Calculated properties

crystal; symmetry; theory; remark; energy difference ΔE with respect to the I4/mmm phase [meV per atom]
In; Cmcm; RPA@r²SCAN; doubtful: it includes the strain energy of another functional's geometry; 10.51
Pd2Au; Immm; MS1; doubtful: it includes the strain energy of another functional's geometry; -4.21
BaMg2As2; Fddd; HSE06 hybrid DFT; doubtful: it includes the strain energy of another functional's geometry; 28.76
Pt2CuIn; Fm-3m; PET-OMat-S (machine-learned potential); -; 77.19
BaMg2Sb2; P-3m1; DFT (PBEsol); -; -28.98
Cu3Si; Pm-3m; WC; doubtful: it includes the strain energy of another functional's geometry; 3.50
MoNi3; Pmmm; BLYP; doubtful: it includes the strain energy of another functional's geometry; 42.60
BaMg2P2; P-3m1; r2SCAN meta-GGA; -; -28.90
Rh3Pt; Pm-3m; RPA@r²SCAN; -; 17.87
NiCu3; P4/mmm; HISS; doubtful: it includes the strain energy of another functional's geometry; 10.98
PdCu3; P6_3/mmc; MEAM (force field); -; 6.39
Ta2Ru; P4/mmm; r²SCAN+SOC; doubtful: it includes the strain energy of another functional's geometry; 21.58